Simulation summary

Rh (Fm3̄m), free-standing (110) nanofilm (thickness 1.21 nm), thickness 9 ML, temperature 300 K, current direction [11̄0]
functional: PBEsol on rescaled r²SCAN geometries
remark: not checked against measurements; functionals differ widely on its moments
ballistic conductance per unit width G/W: 27.3 G₀/nm
specific ballistic conductance G_b/A: 1.76 ×10¹⁵ S/m²
(G_bal/A)/(G_bal/A)_bulk: 0.755
relative conductivity σ/σ_bulk (constant-τ approximation, same τ for both): 0.572

non-crystalline In–Ga–Zn oxide with [In]:[Ga]:[Zn] = 3:2:1, In atom (bonded to 5 O; 3.96 Å from the defect) at an O vacancy (charge +2; the missing O was bonded to 2 In and 1 Ga; nearest metals In at 2.2 Å, Ga at 2.3 Å, In at 2.6 Å, In at 3.0 Å and Ga at 3.4 Å)
functional: LAK on r²SCAN geometries
remark: such values missed their lab check, which had only other elements; a learned potential made the glass
¹¹⁵In NQCC (C_Q): 229 MHz

one K atom on free-standing monolayer 1H-WSe2 with a vacancy of one W and three of its Se neighbours (cut from the upper face), where it lands from below
functional: r²SCAN+rVV10
atoms-in-molecules (AIM) charge on K: 0.87 e
Hirshfeld magnetic moment of K: 0.00 μ_B
total spin moment of the cell: 1 μ_B
shortest K–Se distance d_min: 3.42 angstrom
shortest K–W distance d_min: 3.70 angstrom

arsenic-doped Si₃Ge (P-4m2) containing 2.5×10²⁰ cm⁻³ of substitutional As_Si (0.694% of that sublattice), ordered alloy, periodic array of neutral dopants, site beside 2 Si and 2 Ge, at the undoped r2SCAN lattice, site symmetry mm2, no spin-orbit coupling
functional: r²SCAN
remark: not checked against measurements; another form is close in energy, and other methods may prefer it
free electrons per dopant: 1

Ta(HI)(NH)* dissociation into Ta(NH)* + HI* on the nitrogen-terminated (101̄1) surface of ε-TaN
functional: harmonic transition-state theory on rev-vdW-DF2
remark: this method missed its lab check on barriers
decadic logarithm of the forward rate coefficient in s⁻¹ at 200 °C: 5.4
decadic logarithm of the forward rate coefficient in s⁻¹ at 300 °C: 6.8
decadic logarithm of the forward rate coefficient in s⁻¹ at 400 °C: 7.8
log10 k_b (s⁻¹ per site, unit coverages) at 300 °C: 4.8

pristine Co(0001), Ga atom (in C4H10Ga; bonded to 2 C, and to 3 Co of the surface) of reacted GaEt3 (split into C4H10Ga (on Co) and C2H5 (on Co)), coverage 1.19 × 10¹⁴ cm⁻²
functional: PBEsol ΔSCF on r²SCAN+rVV10 geometries
remark: its lab check passed, but had no case like this; its calibration, in a metal, may not carry over; other products may be lower
Fermi-referenced Ga 2p3/2 XPS binding energy calibrated to a single measured peak: 1115.96 eV

non-crystalline In–Ga–Zn oxide with [In]:[Ga]:[Zn] = 1:1:4, Zn atom (bonded to 4 O; 3.64 Å from the defect) at an O vacancy holding one H (charge -1; as H on metal; the missing O was bonded to 1 Ga and 3 Zn; nearest metals Ga at 1.7 Å, Zn at 2.0 Å, Zn at 2.5 Å, Zn at 2.6 Å and Zn at 3.3 Å)
functional: LAK on r²SCAN geometries
remark: such values missed their lab check; a learned potential made the glass; it may ionize in a larger cell; metals trap two of the electrons, and in HSE06 such forms are almost never as stable as charge +1; includes a lasting rearrangement of the glass; the sign means little, as η is near 1
⁶⁷Zn quadrupolar coupling constant C_Q: 12.0 MHz

substitutional P at the Mo site 3.1 Å below the Si-terminated (112) surface of tetragonal MoSi₂
functional: r²SCAN+rVV10 on rescaled rev-vdW-DF2 geometries
remark: the same calculation in rev-vdW-DF2 missed its lab check on pure metals; metastable, as a structure with a displaced host atom lies lower
ΔE_sub (P from PH₃(g) − 3/2 H₂(g), Mo to Mo(s)): 4.09 eV
E_seg (vs. equivalent site 5.0 Å deep, negative when this site is preferred): -0.93 eV